Calculations on one CO2 molecule in SiO2 glass (at one cell's bottleneck, in a ring of 8 Si and 8 O atoms, centred 2.31 Å from the nearest atom of the undisturbed glass, closest contact C to O 2.62 Å) with transition-state theory on r2SCAN+rVV10 (remark: not checked against measurements; a learned potential made the glass; may hold only below about 10^4 Pa; uncertain by an order of magnitude or more; a real film may be far more permeable) yield a decadic logarithm of the gas permeability coefficient in mol·m⁻¹·s⁻¹·Pa⁻¹ for that cell at infinite dilution and 25 °C of -28.3.

With transition-state theory on r2SCAN+rVV10, we obtain for one HCl molecule in carbon-doped oxide (SiCOH) with one CH3 for every three Si (amorphous Si30C10O55H30 model) (at one cell's bottleneck, centred 1.48 Å from the nearest atom of the undisturbed glass, closest contact H to H 1.78 Å) (remark: not checked against measurements; the glass is a bond-switching model; may hold only below about 10^5 Pa; the top is approximate, as no saddle converged; uncertain by an order of magnitude or more; a real film may be far more permeable) a decadic logarithm of the gas permeability coefficient in mol·m⁻¹·s⁻¹·Pa⁻¹ for that cell at infinite dilution and 25 °C of -14.8.

Calculations on one HCl molecule in hybrid organosilica glass (SiCOH) with CH2 substituted for one in four bridging oxygens (simulation cell Si32C16O48H32) with transition-state theory on PBE0-D3(BJ) on r2SCAN+rVV10 geometries (remark: not checked against measurements; the glass is a bond-switching model; may hold only below about 10^4 Pa; uncertain by an order of magnitude or more; a real film may be far more permeable; in some cells the top is approximate, as no saddle converged, or what the saddle joins is unconfirmed, or the barrier is only a lower bound for its path, or a lower path may be missing) yield a log10 of the permeability coefficient in mol/(m·s·Pa) at infinite dilution and 25 °C, median over 5 simulation cells of -26.5.

Calculations on one triplet O2 molecule in Si27C18O45H54 supercell representing low-k OSG (SiCOH) with 2 terminal methyls per 3 Si with transition-state theory on r2SCAN+rVV10 (remark: not checked against measurements; the glass is a bond-switching model; the search can miss sites where the gas takes an electron or reacts; uncertain by an order of magnitude or more; a real film may be far more permeable; in some cells what the saddle joins is unconfirmed, or the top is approximate, as no saddle converged, or the gas only turns or shifts at the saddle) yield a log10 of the permeability coefficient in mol/(m·s·Pa) at infinite dilution and 25 °C, median over 5 simulation cells of -16.3, a log10 of the permeability coefficient in mol/(m·s·Pa) at infinite dilution and 200 °C, median over 5 simulation cells of -15.6 and a log10 of the permeability coefficient in mol/(m·s·Pa) at infinite dilution and 400 °C, median over 5 simulation cells of -15.0.

With transition-state theory on r2SCAN+rVV10, we obtain for one Kr atom in amorphous Si-O-C network in which 9% of the atoms are C and none are H (model stoichiometry Si42C10O64) (at one cell's bottleneck, in a ring of 12 Si, 1 C and 11 O atoms, centred 2.78 Å from the nearest atom of the undisturbed glass, closest contact Kr to O 2.90 Å) (remark: not checked against measurements; the glass is a bond-switching model; uncertain by an order of magnitude or more; a real film may be far more permeable) a decadic logarithm of the gas permeability coefficient in mol·m⁻¹·s⁻¹·Pa⁻¹ for that cell at infinite dilution and 200 °C of -15.0, a decadic logarithm of the gas permeability coefficient in mol·m⁻¹·s⁻¹·Pa⁻¹ for that cell at infinite dilution and 400 °C of -14.6 and a decadic logarithm of the gas permeability coefficient in mol·m⁻¹·s⁻¹·Pa⁻¹ for that cell at infinite dilution and 900 °C of -14.3.

Calculations on one CH4 molecule in hydrogenated amorphous silicon, with 10% H (modelled as H12Si108) (at one cell's bottleneck, in a ring of 11 Si atoms, centred 2.05 Å from the nearest atom of the undisturbed glass, closest contact H to Si 1.78 Å) with transition-state theory on r2SCAN+rVV10 (remark: not checked against measurements; a learned potential made the glass; bonds of the glass change; a lower path may be missing; uncertain by an order of magnitude or more; a real film may be far more permeable) yield a decadic logarithm of the gas permeability coefficient in mol·m⁻¹·s⁻¹·Pa⁻¹ for that cell at infinite dilution and 25 °C of -101.0, a decadic logarithm of the gas permeability coefficient in mol·m⁻¹·s⁻¹·Pa⁻¹ for that cell at infinite dilution and 200 °C of -69.4 and a decadic logarithm of the gas permeability coefficient in mol·m⁻¹·s⁻¹·Pa⁻¹ for that cell at infinite dilution and 400 °C of -53.4.

Calculations on one CO molecule in a-SiCN:H with 39 at.% H (modeled as Si36N22C28H54) with transition-state theory on rev-vdW-DF2 on r2SCAN+rVV10 geometries (remark: not checked against measurements; the glass is a bond-switching model; for the intact gas, which may also react with the glass; uncertain by an order of magnitude or more; a real film may be far more permeable; in some cells the gas only turns or shifts at the saddle) yield a log10 of the permeability coefficient in mol/(m·s·Pa) at infinite dilution and 25 °C, median over 5 simulation cells of -23.4, a log10 of the permeability coefficient in mol/(m·s·Pa) at infinite dilution and 200 °C, median over 5 simulation cells of -20.4 and a log10 of the permeability coefficient in mol/(m·s·Pa) at infinite dilution and 400 °C, median over 5 simulation cells of -18.8.

With transition-state theory on r2SCAN+rVV10, we obtain for one triplet O2 molecule in organosilicate glass (SiCOH) with one methyl group to each Si (modelled as Si22C22O33H66) (at one cell's bottleneck, centred 1.68 Å from the nearest atom of the undisturbed glass, closest contact O to H 2.18 Å) (remark: not checked against measurements; the glass is a bond-switching model; the search can miss sites where the gas takes an electron or reacts; what the saddle joins is unconfirmed; the barrier is only a lower bound for its path; a lower path may be missing; the top is approximate, as no saddle converged; uncertain by an order of magnitude or more; a real film may be far more permeable) a decadic logarithm of the gas permeability coefficient in mol·m⁻¹·s⁻¹·Pa⁻¹ for that cell at infinite dilution and 25 °C of -20.7, a decadic logarithm of the gas permeability coefficient in mol·m⁻¹·s⁻¹·Pa⁻¹ for that cell at infinite dilution and 200 °C of -18.5 and a decadic logarithm of the gas permeability coefficient in mol·m⁻¹·s⁻¹·Pa⁻¹ for that cell at infinite dilution and 400 °C of -17.3.